r2SCAN predicts that a thin (100)-oriented layer of W2Pt4Ni3 (about 8 Å thick (on the ordered crystal's own axes), with Co for the outermost Ni) has an electronic DOS in a window of about ±0.2 eV centered on the Fermi energy of 0.608 states/eV per atom, a spin polarization near the Fermi level of -31.21 % and a maximum spin magnetic moment on a single atom of 2.084 Bohr magnetons.

r2SCAN gives a neutral missing Pt atom (next to 7 Co, 1 Ni and 4 Pt) in Co5Pt6Ni (Immm) (36-atom cell) (remark: doubtful) a cell spin magnetic moment of 40.86 Bohr magnetons.